Computed values

PBEsol predicts that a substitutional silver impurity at the rhodium site (AgRh) in Ca₂Rh₃Pt (R3̄m, #166) (substituted fraction x = 1/12) has an energy of substitution of 0.06 eV.
PBEsol gives a substitutional bismuth impurity at the tin site (BiSn) (site 1 of 2) in Sn₆AsTe₃S₂ (C2/m, #12) (substituted fraction x = 1/18) an energy of substitution of 0.15 eV.
r2SCAN predicts that a substitutional tantalum impurity at the niobium site (TaNb) in PbNbF₆ (Fm3̄m, #225) (substituted fraction x = 1/4) has an energy of substitution of -0.16 eV.
PBEsol gives Sb substituting for Zn (next to 4 Te) in Zn5SSe2Te2 (I-4m2) (1 in 15) an energy of substitution of 3.00 eV.
HSE06 gives a substitutional silicon impurity at the carbon site (SiC) (site 2 of 3) in HfTi₃Mo₄C₈ (P1̄, #2) (substituted fraction x = 1/24) (remark: doubtful: the cell isn't fully relaxed) an energy of substitution of 2.70 eV.
r2SCAN gives a substitutional bismuth impurity at the niobium site (Bi_Nb) (site 1 of 2) in Ti₃Nb₂VN₆ (Pmm2, #25) (substituted fraction x = 1/8) an energy of substitution of 7.27 eV.
HSE06 predicts that a substitutional lutetium impurity at the scandium site (LuSc) in BaSc₂O₄ (I4₁/amd, #141) (substituted fraction x = 1/8) has an energy of substitution of 0.05 eV.
PET-OMAD-S (machine-learned potential) predicts that a substitutional bromine impurity at the boron site (BrB) (site 1 of 2) in beta-molybdenum diboride (substituted fraction x = 1/16) has an energy of substitution of 5.60 eV.